First-principles data

According to DFT (PBEsol), beta-Co has a net magnetization of 1.6 μB per atom. In experiments on it, the saturation moment per atom is 1.7 μB (close-packed cubic).